DFT results

With r2SCAN meta-GGA, we obtain for strontium nickel germanide (SrNi4Ge4) (space group I4/m) a strontium 4d density of states at the Fermi energy per eV per strontium atom of 0.23, a nickel 3d density of states at the Fermi energy per eV per nickel atom of 0.13, a germanium 4s density of states at the Fermi energy per eV per germanium atom of 0.014 and a germanium 4p density of states at the Fermi energy per eV per germanium atom of 0.12.
With r2SCAN meta-GGA, we obtain for ThB2C (space group R-3m) a single-crystal elastic constant C11 of 412 GPa, a single-crystal elastic constant C12 of 60.4 GPa, a single-crystal elastic constant C13 of 94.6 GPa, a single-crystal elastic constant C33 of 346 GPa, a single-crystal elastic constant C44 of 94.0 GPa and a single-crystal elastic constant C14 of -0.2 GPa.
With r2SCAN meta-GGA, we obtain for Ba2AuAl7 intermetallic (space group P-4m2) a barium 5d density of states at the Fermi energy per eV per barium atom of 0.43, a gold 5d density of states at the Fermi energy per eV per gold atom of 0.12 and an aluminum 3p density of states at the Fermi energy per eV per aluminum atom of 0.30.
Calculations on Y3Al intermetallic (space group Immm) with r2SCAN meta-GGA yield a nearest-neighbour bond length d(Y–Al) of 3.09 Å.
With r2SCAN+rVV10, we obtain for rubidium potassium lanthanum iodide (RbK2LaI6) (space group R3) a V/N of 49.3 Å3/atom.
With r2SCAN meta-GGA, we obtain for TaMn2Fe5 (space group I4/mmm) an electron occupation of the 5d subshell per tantalum atom of 4.2, a centroid of the occupied Ta 5d PDOS (EF = 0) of -3.04 eV, an electron occupation of the 3d subshell per manganese atom of 5.6, a centroid of the occupied Mn 3d PDOS (EF = 0) of -3.18 eV, an electron occupation of the 3d subshell per iron atom of 6.7 and a centroid of the occupied Fe 3d PDOS (EF = 0) of -2.66 eV.
Calculations on zirconium titanium boride (ZrTiB4) (space group Immm) with r2SCAN meta-GGA yield an ε1 at 633 nm of 1.2 and an imaginary dielectric function ε2(633 nm) of 23.
Calculations on thallium magnesium indium bromide (Tl3MgIn3Br8) (space group R-3m) with r2SCAN+rVV10 yield a nearest-neighbour bond length d(Mg–Br) of 2.72 Å, a nearest-neighbour bond length d(In–Br) of 3.24 Å and a nearest-neighbour bond length d(Tl–Br) of 3.27 Å.